Within r2SCAN, YScSi2 in Amm2 is found to have an elastic constant (C11) of 202 GPa, an elastic constant (C12) of 69.7 GPa, an elastic constant (C13) of 30.2 GPa, an elastic constant (C22) of 173 GPa, an elastic constant (C23) of 49.1 GPa and an elastic constant (C33) of 214 GPa.

MnPt5Zn6 in Cmmm was studied in r2SCAN, where its bulk modulus equals 173 GPa.

Within r2SCAN+rVV10, TlHgBr2F in P2_1/m is found to have a field gradient Vzz (Tl) of 4.72 ×10²¹ V/m², a field gradient's asymmetry (Tl) of 0.96, a field gradient Vzz (F) of 5.58 ×10²¹ V/m² and a field gradient's asymmetry (F) of 0.07.

Within r2SCAN with spin–orbit coupling, Ti2Cr2C3 in C2/m is found to have a magnetic anisotropy constant of 0.12 MJ/m³ and a magnetic anisotropy energy of 0.029 meV per magnetic atom.